First-principles data

single C atom inserted into amorphous WN, averaged over cells, tunneling neglected; PBEsol + harmonic transition-state theory on rescaled r²SCAN geometries and vibrations (remark: not checked against measurements; a most stable site has a host atom moved to another place, and a lower one may have been missed; a lower path may have been missed; a cell of the glass isn't fully settled; the settled glass's own saddles weren't calculated, which makes the barrier unsure; an unconverged hop may be higher; for H in metallic glasses such barriers are mostly above the measured ones; a learned potential made the glass; may be off by several orders of magnitude); common logarithm of the diffusion coefficient D (m² s⁻¹) at 25 °C: -61.3; common logarithm of the diffusion coefficient D (m² s⁻¹) at 100 °C: -50.3; common logarithm of the diffusion coefficient D (m² s⁻¹) at 400 °C: -30.8
PtAl2 (Fm-3m, no. 225), N hopping between interstitial positions; PBEsol + harmonic transition-state theory on rescaled r²SCAN geometries and vibrations (remark: not checked against measurements; the lowest interstitial has a host atom off its site, which may take a high barrier to reach; in the undisturbed crystal it would dissolve less, bind to vacancies much more strongly and perhaps move faster); log₁₀[D(100 °C)/(m² s⁻¹)]: -25.0; log₁₀[D(400 °C)/(m² s⁻¹)]: -17.0; log₁₀[D(800 °C)/(m² s⁻¹)]: -13.3; effective activation energy of diffusivity, −kB d(ln D)/d(1/T), at 400 °C: 1.33 eV; base-10 logarithm of the Arrhenius prefactor for diffusion in m²/s at 400 °C: -7.0